DFT results

Ru(0001) with one hcp-bound O atom per four top-layer Ru atoms (2×2 periodicity), surface Ru atom (bonded to 9 Ru, and to O and C of the adsorbate; 1.2 Å below the adsorbate-free surface's top heavy atom; one of 2 alike) beside reacted RuCpEt(CO)2 (split into C7H5O2Ru (on Ru) and C2H5 (on Ru)), adsorbed at an areal density of 0.99/nm²
functional: RPBE ΔSCF on r2SCAN+rVV10 geometries
remark: its lab check passed, but had no case like this; other products may be lower
Ru 3d5/2 core-level binding energy relative to E_F (calibrated against one experimental peak): 279.80 eV
E_B(Ru 3d5/2) − E_B(substrate Ru 3d5/2): -0.19 eV

bare Ru(0001) versus methylated amorphous SiO2 (SiOCH model) with 2.8 Si-CH3 per nm² and 1.4 OH per nm², initial uptake of tricarbonyl(2,3-dimethylbutadiene)ruthenium after the inhibitor (dimethylamino)trimethylsilane (100 Pa; a layer with a one-molecule gap in each cell wherever it stays, which leaves SiOCH with none), precursor partial pressure 10 Pa
functional: transition-state theory on rev-vdW-DF2//r2SCAN+rVV10 (no better than guessing on published processes)
remark: this method missed its lab check on sticking probabilities; first steps on ideal surfaces, not a film's selectivity; one patch of a glass that a learned potential made; the limits are for a further step that takes 1 s or no time; the slab may have a lower form; this approach missed its lab check on selectivity; uptake on Ru(0001) may be too high; uptake on SiOCH may be too low
lower bound on the uptake rate on Ru(0001) relative to that on SiOCH at 250 °C, as log10: 12.6
lower bound on the uptake rate on Ru(0001) relative to that on SiOCH at 350 °C, as log10: 11.6
upper limit of log10(R_Ru(0001)/R_SiOCH) for uptake at 250 °C: 15.0
upper limit of log10(R_Ru(0001)/R_SiOCH) for uptake at 350 °C: 14.0

bare TiN(100) slab, Mo(C6H6)2 adsorbed on a full inhibitor layer of aniline (bound by aniline → C6H6N* + ½ H2; 4.5 per nm²), less one molecule per cell,, 1.78 nm² supercell
functional: transition-state theory on rev-vdW-DF2//r2SCAN+rVV10
remark: not checked against measurements; a structure isn't fully relaxed; with estimated vibrations
E_a(molecular desorption, 250 °C) in the Arrhenius rate law: 0.50 eV
log10 of the rate coefficient for molecular desorption in s⁻¹ at 150 °C: 10.4
log10 of the rate coefficient for molecular desorption in s⁻¹ at 250 °C: 11.6
log10 of the rate coefficient for molecular desorption in s⁻¹ at 350 °C: 12.4

IrAl (space group Pm-3m, no. 221), freestanding 1.05-nm-thick (100)-oriented thin film, 7-atomic-layer slab, Al termination on both surfaces, 300 K, current ∥ [010]
functional: r²SCAN
remark: not checked against measurements; magnetic here, unlike the bulk, perhaps spuriously
ballistic conductance per unit width for a Fermi level shift of -0.2 eV: 5.90 G₀/nm
ballistic conductance per unit width for a Fermi level shift of -0.1 eV: 5.80 G₀/nm
ballistic conductance per unit width for a Fermi level shift of +0.1 eV: 6.81 G₀/nm
ballistic conductance per unit width for a Fermi level shift of +0.2 eV: 7.73 G₀/nm